{"formula": "KAg₂VCl₆", "sg": "R3", "xc": "r2SCAN+U+rVV10 shifted to the HSE06 gap", "RI (long-wavelength limit)": 1.87, "high-frequency dielectric constant": 3.51, "refractive index at a wavelength of 589 nm": 1.95, "optical birefringence (λ → ∞)": 0.036, "Δn(589 nm)": 0.068, "direct optical absorption onset E_onset at 1 μm⁻¹ [eV]": 2.40}
{"formula": "Rb₃YSc₂Te₆", "sg": "C2/m", "xc": "r2SCAN+rVV10 shifted to the HSE06 gap", "RI (long-wavelength limit)": 2.54, "high-frequency dielectric constant": 6.44, "refractive index at a wavelength of 589 nm": 2.91, "optical birefringence (λ → ∞)": 0.191, "Δn(589 nm)": 0.402, "direct optical absorption onset E_onset at 1 μm⁻¹ [eV]": 2.44}
{"formula": "LuSb₂O₄Cl", "sg": "P4/mmm", "xc": "r2SCAN shifted to the HSE06 gap", "RI (long-wavelength limit)": 2.31, "high-frequency dielectric constant": 5.33, "refractive index at a wavelength of 589 nm": 2.43, "optical birefringence (λ → ∞)": 0.092, "Δn(589 nm)": 0.053, "direct optical absorption onset E_onset at 1 μm⁻¹ [eV]": 2.51}
{"formula": "K₃Na₃MnCl₈", "sg": "R-3m", "xc": "r2SCAN+U+rVV10 shifted to the HSE06 gap", "RI (long-wavelength limit)": 1.59, "high-frequency dielectric constant": 2.52, "refractive index at a wavelength of 589 nm": 1.61, "optical birefringence (λ → ∞)": 0.005, "Δn(589 nm)": 0.005, "V-number": 47}
{"formula": "KTa5O13", "sg": "Pbcm", "xc": "r2SCAN shifted to the HSE06 gap", "RI (long-wavelength limit)": 2.05, "high-frequency dielectric constant": 4.21, "refractive index at a wavelength of 589 nm": 2.10, "optical birefringence (λ → ∞)": 0.038, "Δn(589 nm)": 0.044, "V-number": 29}
{"formula": "WMo2O8", "sg": "C2/m", "xc": "r2SCAN+U+rVV10 shifted to the HSE06 gap", "RI (long-wavelength limit)": 3.39, "high-frequency dielectric constant": 11.5, "refractive index at a wavelength of 589 nm": 1.41, "optical birefringence (λ → ∞)": 0.895, "Δn(589 nm)": 1.291, "direct optical absorption onset E_onset at 1 μm⁻¹ [eV]": 0.60}
{"formula": "Fe3O4", "sg": "Cmcm", "xc": "r2SCAN+U shifted to the HSE06 gap", "RI (long-wavelength limit)": 2.53, "high-frequency dielectric constant": 6.42, "refractive index at a wavelength of 589 nm": 2.34, "optical birefringence (λ → ∞)": 0.247, "Δn(589 nm)": 0.752, "direct optical absorption onset E_onset at 1 μm⁻¹ [eV]": 1.77, "experimental value": "Fe3O4 (magnetite, Fd-3m): refractive index 2.42 (visible)"}
{"formula": "C₁₂H₈Cl₂N₂", "sg": "P2₁/c", "xc": "r2SCAN+rVV10 shifted to the HSE06 gap", "RI (long-wavelength limit)": 1.92, "high-frequency dielectric constant": 3.68, "refractive index at a wavelength of 589 nm": 2.03, "optical birefringence (λ → ∞)": 0.616, "Δn(589 nm)": 0.809, "direct optical absorption onset E_onset at 1 μm⁻¹ [eV]": 3.13}
{"formula": "K₂U₃N₆", "sg": "C2/m", "xc": "r2SCAN shifted to the HSE06 gap", "RI (long-wavelength limit)": 2.32, "high-frequency dielectric constant": 5.37, "refractive index at a wavelength of 589 nm": 2.47, "optical birefringence (λ → ∞)": 0.531, "Δn(589 nm)": 0.656, "direct optical absorption onset E_onset at 1 μm⁻¹ [eV]": 2.68}
{"formula": "Ir2S3", "sg": "R-3c", "xc": "r2SCAN shifted to the HSE06 gap", "RI (long-wavelength limit)": 3.72, "high-frequency dielectric constant": 13.8, "refractive index at a wavelength of 589 nm": 4.54, "optical birefringence (λ → ∞)": 0.035, "Δn(589 nm)": 0.148, "direct optical absorption onset E_onset at 1 μm⁻¹ [eV]": 2.20}
{"formula": "ScSbO₃", "sg": "R3m", "xc": "r2SCAN shifted to the HSE06 gap", "RI (long-wavelength limit)": 2.07, "high-frequency dielectric constant": 4.29, "refractive index at a wavelength of 589 nm": 2.13, "optical birefringence (λ → ∞)": 0.086, "Δn(589 nm)": 0.103, "V-number": 26}
{"formula": "CsTlZnBr₄", "sg": "P2₁/m", "xc": "r2SCAN+rVV10 shifted to the HSE06 gap", "RI (long-wavelength limit)": 1.91, "high-frequency dielectric constant": 3.65, "refractive index at a wavelength of 589 nm": 1.96, "optical birefringence (λ → ∞)": 0.046, "Δn(589 nm)": 0.051, "V-number": 25}